DFT results

TaW2ReP4 in C2 | SevenNet-0 (machine-learned potential) (remark: without LO-TO splitting) | highest zone-center phonon 320 cm-1